{"formula": "chalcopyrite CdSnP2", "sg": "I-42d", "xc": "HSE", "net magnetic moment [μB per atom]": 0.00}
{"formula": "TcPt8", "sg": "I4/mmm, No. 139", "xc": "r²SCAN", "largest atomic moment [μB]": 1.54, "magnetisation [T]": 0.24, "size of the spin polarisation at Fermi level [%]": 22, "lead of parallel spins over the best other order [meV per magnetic atom]": 46}
{"formula": "SrHgS2", "sg": "C2/m", "xc": "HSE", "calculated least direct gap [eV]": 3.82, "density [g/cm³]": 4.28, "energy above competing phases [meV/atom]": 36}
{"formula": "cotunnite-type BaBr2", "measured": "density 4.781 g/cm³ (orthorhombic, 298 K)", "xc": "rev-vdW-DF2", "density [g/cm³]": 4.90}
{"formula": "PbV2O6", "sg": "P-31m", "xc": "r2SCAN, averaged at 300 K", "mean hole mass [mₑ]": 0.63}
{"formula": "Cs3Pt2Ge2Cl", "sg": "Cmcm, No. 63", "xc": "a learned potential, on a structure that the potential relaxed and DFT didn't", "volume by a learned potential, on a structure that it relaxed and DFT didn't [Å³ per atom]": 34.65, "formation energy by a learned potential, on a structure that it relaxed and DFT didn't [eV per atom]": -0.776, "energy above rivals by a learned potential, on a structure that it relaxed and DFT didn't [meV per atom]": 45}
{"formula": "RbNaSiO3", "sg": "P2_1, No. 4", "xc": "r²SCAN", "electronic permittivity": 2.53, "lowest optical vibration at Γ [cm⁻¹]": 40, "highest vibration at Γ, with the longitudinal shift [cm⁻¹]": 1095, "mean frequency of the polar vibrations [cm⁻¹]": 94}
{"formula": "KNa2Bi", "sg": "Fm-3m", "xc": "r2SCAN+rVV10", "volume [Å³ per atom]": 29.8}
{"formula": "CaB2O3F2", "sg": "P31m, No. 157", "xc": "r²SCAN", "strongest infrared line between 770 and 1250 cm⁻¹ [cm⁻¹]": 1029, "strength of the strongest infrared line between 770 and 1250 cm⁻¹ [km/mol per formula unit]": 3071, "strength per volume of all the infrared lines between 770 and 1250 cm⁻¹ [km/mol per Å³]": 62.98}
{"formula": "BaHBr", "sg": "P4/nmm", "xc": "HSE", "calculated band gap [eV]": 4.18}
{"formula": "LiMoO3F", "sg": "C2/m, No. 12", "xc": "HSE", "net magnetic moment [μB per atom]": 0.00}
{"formula": "ordered CsBr0.5Cl2.5", "sg": "P2_1/m, No. 11", "xc": "r2SCAN+rVV10", "change of the mean refractive index with pressure [10⁻³ per GPa]": 54.34, "largest acousto-optic figure of merit for longitudinal sound [10⁻¹⁵ s³/kg]": 134.21, "largest Brillouin figure n⁷p²/ρv [10⁻⁹ m² s/kg]": 1570.2}
{"formula": "Na2AlBS4", "sg": "I-4", "xc": "r2SCAN+rVV10", "volume [Å³ per atom]": 19.2}
{"formula": "ZrGeTe4", "sg": "Cmc2_1, No. 36", "xc": "HSE06+D3", "net magnetic moment [μB per atom]": 0.00}
{"formula": "NaCoSe2", "sg": "P-3m1", "xc": "r²SCAN", "formation energy [eV per atom]": -0.70}
{"formula": "Y3MgN", "sg": "Pm-3m, No. 221", "xc": "phonons alone in r2SCAN, at 300 K", "mean free path of electrons at 300 K [nm]": 3.6}
{"formula": "Nb4C3", "sg": "Pm-3m, No. 221", "xc": "r²SCAN", "share of sunlight that a flat surface absorbs [%]": 43, "plasmonic quality −ε1/ε2 at 633 nm": 0.00, "reflectance at 633 nm [%]": 47, "contrast of the reflectance between polarisations at 633 nm [points]": 0, "ratio of the second-greatest to the greatest of the three principal plasma energies": 1}
{"formula": "Th3Sb2Te", "sg": "P4/mmm", "xc": "r²SCAN", "largest atomic moment [μB]": 0.35, "magnetisation [T]": 0.04, "size of the spin polarisation at Fermi level [%]": 7, "lead of parallel spins over the best other order [meV per magnetic atom]": 14}
{"formula": "TlSbS2", "sg": "R-3m, No. 166", "measured": "TlSbS2 (weissbergite, P-1): density 5.79 g/cm³", "xc": "vdW-DF-cx", "density [g/cm³]": 6.43, "energy above competing phases [meV/atom]": -21}
{"formula": "Li2MgBi", "sg": "Fm-3m", "xc": "r2SCAN+rVV10", "net magnetic moment [μB per atom]": 0.00}
{"formula": "LiCaYIr3", "sg": "R3m, No. 160", "xc": "r²SCAN", "remark": "the magnetic order is undecided", "largest atomic moment [μB]": 0.31, "magnetisation [T]": 0.09, "size of the spin polarisation at Fermi level [%]": 28, "lead of parallel spins over the best other order [meV per magnetic atom]": 2.6}
{"formula": "Sc2Zr5Ir3", "sg": "P4/mbm, No. 127", "xc": "r²SCAN", "density [g/cm³]": 8.85, "energy above competing phases [meV/atom]": 59, "cohesive energy [eV/atom]": 6.46, "states at Fermi level [per eV per atom]": 0.75}
{"formula": "SrMg6P2", "sg": "P4/mmm, No. 123", "xc": "r²SCAN", "net magnetic moment [μB per atom]": 0.00}
{"formula": "Na5YW4O16", "sg": "I41/a", "xc": "r²SCAN", "net magnetic moment [μB per atom]": 0.00}